hydroxylated monoclinic HfO2(001), with 7.6 bridging OH per nm², after replacing 1.9 OH per nm² by Cl, 1.05 nm² cell
functional: r2SCAN+rVV10
remark: from a provisional projection
bond-averaged Cl-Hf ICOHP for added Cl atoms with Hf coordination number 1: -4.19 eV
mean BO(Cl–Hf) by ICOBI, added Cl bonded to 1 Hf: 0.66